Sc3PtGa5 (P-62m) was studied in MACE-MPA-0 (machine-learned potential), where its bulk modulus equals 96 GPa.
Ti2MnRh2AuGa2 (P-4m2) was studied in HSE06, where its bulk modulus equals 199 GPa.
Within PET-OMat-S (machine-learned potential), PuGa3 (Pm-3m) is found to have a bulk modulus of 64 GPa.
ordered Mg0.6Hg0.4S (I-4m2) (on the lattice of Mg3Hg2Se5) was studied in PET-MAD-S 1.6 (machine-learned potential), where its bulk modulus equals 30 GPa.